{"compound": "aqueous [Fe(C3H4N2)(H2O)5]²⁺", "system": "octahedral, quintet, ligand bound by 1 ring N, protonated at ring N; ligand, in any protonation state: imidazole", "method": "ωB97M-V/SMD//B3LYP-D4 with no outer waters", "Wiberg bond index (WBI) for Fe–N(ligand ring)": 0.24, "WBI(Fe–OH₂)": 0.15}